Calculated properties

Calculations on a regular Al-O bond near the interface of Al2O3 on Ga-terminated GaAs(001) (1.2 Å into the amorphous Al2O3 from interface 1, the upper cation-terminated (001) face of GaAs against Al2O3, total charge 0, reaction: Al-O + H2 → Al-H + H-O) with r2SCAN + transition-state theory with a kT/h prefactor (remark: one path at one site in one model; not checked against measurements) yield a log10 of the zero-point-energy-corrected forward reaction frequency in Hz (s⁻¹) at 125 °C of 2.3, a log10 of the zero-point-energy-corrected forward reaction frequency in Hz (s⁻¹) at 400 °C of 6.8, a log10 of the reverse-reaction rate per second with zero-point vibrational energy correction, 125 °C of 10.5 and a log10 of the reverse-reaction rate per second with zero-point vibrational energy correction, 400 °C of 11.7.
Calculations on the gas-phase oxidative-addition reaction [Ir(acac)(CO)2] + NH3 → [IrH(acac)(NH2)(CO)2] (acac: acetylacetonate) with ωB97M-V//ωB97X-D3(BJ) (remark: this method missed its lab check on transition metals' reaction enthalpies; the path may end in a higher isomer of the product) yield a molar reaction enthalpy ΔrH at T = 298 K of 88.6 kJ/mol, a ΔGr at 1 bar and 100 °C of 142.4 kJ/mol, a ΔGr at 1 bar and 200 °C of 156.9 kJ/mol, a ΔGr at 1 bar and 300 °C of 171.3 kJ/mol and a ΔGr at 1 bar and 400 °C of 185.4 kJ/mol.
Calculations on a Zn atom (neighbours O at 1.90, 1.93 and 2.08 Å; H at 1.68 Å; nearest metal Ga at 3.05 Å; 1.68 Å from the defect) at an O vacancy holding one H (charge -1; as H on metal; the missing O was bonded to 2 Ga and 2 Zn; nearest metals Ga at 1.3 Å, Zn at 1.8 Å, Zn at 2.0 Å, Zn at 3.1 Å and Ga at 3.6 Å) in amorphous indium gallium zinc oxide with an atomic ratio of In:Ga:Zn = 1:3:6 with r2SCAN (remark: such values missed their lab check; a learned potential made the glass; metals trap two of the electrons, and in HSE06 such forms are almost never as stable as charge +1; includes a lasting rearrangement of the glass) yield a ⁶⁷Zn C_Q of -17.4 MHz and a ηQ of 0.45.
With LDA, we obtain for wurtzite Al0.67Sc0.33N with Mg on 6.25% of the cation sites and compensating vacancies on 2.08% of the N sites (stress-free, one quasi-random Al29Sc16Mg3N47 cell, uniform polarization reversal through the layered hexagonal structure) (remark: not checked against measurements) a ΔEsw (switching barrier) of 44.5 meV per formula unit and an E_reversed − E_initial (dopants fixed in place) of 17.8 meV per formula unit.
Calculations on BaPtGe3 (space group I4mm, tetragonal) (at the r2SCAN equilibrium geometry) with PBEsol yield a ρ₀λ product along a (constant mean free path approximation) of 16.5 ×10⁻¹⁶ Ω m², a ρ₀λ product along c (constant mean free path approximation) of 22.3 ×10⁻¹⁶ Ω m² and a resistivity scaling figure of merit ρλ (constant-λ approximation, from orientation-averaged σ) of 18.1 ×10⁻¹⁶ Ω m².
Calculations on gaseous MoCp2(OMe) (name: bis(cyclopentadienyl)(methoxo)molybdenum) with ωB97M-V//ωB97X-D3(BJ) yield a cation relaxation energy (E_relaxed − E_neutral geometry) of -0.70 eV and a ΔE for anion relaxation from the neutral equilibrium structure of -0.26 eV.
Calculations on Pd3Bi2S2 (space group I2_13, cubic) (at the r2SCAN equilibrium geometry) with PBEsol + Boltzmann transport with a constant mean free path (remark: the same calculation in r2SCAN missed its lab check) yield a Hall carrier density at 295 K from the absolute value of the average Hall coefficient of 1.20 ×10²² cm⁻³ and a 295 K Hall mobility per nm of MFP of 1.76 cm² V⁻¹ s⁻¹.
Calculations on Ta on In's site in ZnInGaO4 (space group R3m) (ordered model, charge +2, no free-carrier scattering, 1e20 defects/cm³) with HSE06 (partly with r2SCAN force constants) + T-matrix and Boltzmann transport (remark: the same calculation in r2SCAN missed its lab check on dopants that give free carriers; the defect's scattering is probably a little low; the real, disordered material conducts heat much less well) yield an avg. phonon-defect relaxation rate 1/τ_def (f = 0.5 THz) of 0.020 ns⁻¹, an avg. phonon-defect relaxation rate 1/τ_def (f = 1 THz) of 0.31 ns⁻¹, an avg. phonon-defect relaxation rate 1/τ_def (f = 1.5 THz) of 2.7 ns⁻¹, an avg. phonon-defect relaxation rate 1/τ_def (f = 2 THz) of 45 ns⁻¹, an avg. phonon-defect relaxation rate 1/τ_def (f = 3 THz) of 77 ns⁻¹ and an avg. phonon-defect relaxation rate 1/τ_def (f = 4 THz) of 80 ns⁻¹.
With r2SCAN ΔSCF on r2SCAN+rVV10 geometries, we obtain for an O atom (in OH; bonded to H, and to Zr of the surface; accepting an H bond from O) of reacted H2O (split into OH (on Zr) and H (on O)) on bare, unpassivated (-111) surface of the monoclinic polymorph of ZrO2 (0.75 nm⁻² coverage) (remark: not checked against measurements; other products may be lower) a ΔBE(O 1s) vs. gas-phase H2O (reference O bonded to 2 H) of -4.03 eV, a ΔBE_initial(O 1s) vs. O bonded to 2 H in H2O(g) of -0.68 eV and an O 1s BE shift due to final-state effects, referenced to O with 2 bonded H neighbors in H2O vapor of -3.35 eV.
Calculations on monoclinic (P21/c) HfO2 (clamped to the polar phase's (111) plane at +3% biaxial strain, in its own lowest orientation) with r2SCAN+rVV10 (remark: not checked against measurements) yield a one third of the trace of the static dielectric tensor at fixed strain of 18.6, a zero-frequency out-of-plane permittivity, strain-clamped, with long axis roughly 55° and twofold axis roughly 55° from the film normal and the normal in the obtuse monoclinic angle of 18.9, a ⟨ε∞⟩ of 4.69, a minimum principal value of the static relative permittivity tensor at fixed strain of 15.1, an intermediate principal static κ at fixed strain of 19.4 and a highest principal component of the static clamped-strain permittivity of 21.1.
Calculations on the band of the rock of CH3 bonded to N (mixed with the antisymmetric N-C stretch of CH3 bonded to N; the 2nd highest in wavenumber of 3 such; 10 modes per cell) at the reacting site after the step N-H* + Hf(NMe2)4 → N-Hf(NMe2)3* + HNMe2 on saturated AlN(10-10) with one Al–NH2 bond per topmost Al and one N–H bond per topmost N (0.9 nm² supercell) with r2SCAN+rVV10 (remark: not checked against measurements; noisy force constants; the product may have lower forms) yield an out-of-plane IR intensity per cell of 6.6 km/mol.
With ωB97M-V/SMD//B3LYP-D4, we obtain for the aqueous cleavage of the Si-Si bond of SiH2(OH)-SiH2SiH3 (a cluster model of silicon) by HF (3 further explicit waters, etchant at 1 mol/L, associative path) (remark: this method missed its lab check; the change with temperature is unreliable) a Gibbs free energy of activation ΔG‡ at 80 °C for the greatest climb from the reactants or any previously reached minimum of 84.5 kJ/mol and a log₁₀(k_TST/s⁻¹) per bond (80 °C, [etchant] = 1 M) of 0.4.
With r2SCAN ΔSCF on HSE06 geometries, we obtain for a Si atom (bonded to 4 O at 1.62 to 1.64 Å; 5.4 Å from the defect's centre; 4.0 Å into the amorphous SiO2 from the interface) at interstitial H (charge +1; 4.7 Å into the amorphous SiO2 from the interface) in a stack of SiO2 on Si(001) under 1.5% biaxial tension (remark: atoms' shifts narrowly missed their lab check; one small model of the interface; the frozen core made Si's shifts 12% too large in test molecules; includes this model's interface dipole) a Si 2p XPS chemical shift from the mean binding energy inside the defect-free silicon of 5.12 eV.
Calculations on the Cl_O defect in a-In-Ga-Zn-O with a cation ratio of In:Ga:Zn = 4:1:1 (EF − E_CBM = 0, vs. ½Cl2 and ½O2) with HSE06 (relaxed in HSE06) (remark: a learned potential made the glass; not checked against measurements; some sites trap no further electrons) yield a standard deviation of the site-dependent formation energy for the charge state q = +1 of 0.44 eV.
Calculations on the band of the Ge-Si stretch of SiH2 bonded to C and Ge (one mode per cell) at the reacting site after the step SiH3CH3(g) → SiH2CH3* + H* (at neighbouring atoms of two dimers in one row (bare Ge and bare Ge)) on bare Si(001)-2×1 (2.4 nm² supercell) with r2SCAN+rVV10 (remark: the product may have lower forms) yield a harmonic vibrational wavenumber ν̃ of 350 cm⁻¹ and a harmonic frequency ω of the deuterated analog (D for H) of 337 cm⁻¹.
Calculations on the reaction SiCl2(g) + H* → SiHCl2* (insertion in a surface bond) at a surface Si atom on H-covered Si(001)-2×1, with one P atom just under the site (2.36 nm² cell) with r2SCAN+rVV10 (remark: not checked against measurements; other bonds change too) yield an energy of reaction, from isolated reactants to product of -1.99 eV.